{"formula": "BAs (boron monoarsenide)", "sg": "P6_3/mmc, #194", "case": "sheet, 1L nanosheet", "xc": "vdW-DF-cx", "cleavage energy [J/m²]": 0.35}
{"formula": "Ca3CTe", "sg": "Pm-3m", "case": "Br substituting for Te, 1 in 7", "xc": "optB88-vdW", "remark": "doubtful: it includes the strain energy of another functional's geometry", "substitution energy [eV]": 0.68}
{"formula": "2H-tungsten telluride", "sg": "P6_3/mmc, #194", "case": "sheet, number of layers: 2", "xc": "LDA", "ionization potential [eV]": 4.84}
{"formula": "HfWO4", "case": "(010) film, about 10 Å thick ({110} on the underlying tetragonal axes), with S for the outermost O", "xc": "PBE", "D(E) averaged from about 0.2 eV below to about 0.2 eV above EF [states/eV per atom]": 0.603}
{"formula": "MnFe", "sg": "Pm-3m, #221", "xc": "MS2", "remark": "doubtful: it includes the strain energy of another functional's geometry", "enthalpy of formation [eV per atom]": 0.44}
{"formula": "A15 Nb3Pb", "sg": "Pm-3n", "case": "neutral Nb-on-Pb antisite, 32-atom cell", "xc": "PBE", "D(E) averaged from about 0.4 eV below to about 0.4 eV above EF [states/eV per atom]": 1.006}
{"formula": "rock-salt tin monoarsenide (001) surface", "sg": "Fm-3m, #225", "case": "8.6 Å thick", "xc": "PBEsol", "work function [eV]": 4.26}
{"formula": "NiPdGeSi (010) surface", "sg": "P2_1/m, #11", "case": "6.9 Å thick", "xc": "PET-OMat-S (machine-learned potential)", "specific surface energy [J/m²]": 1.24}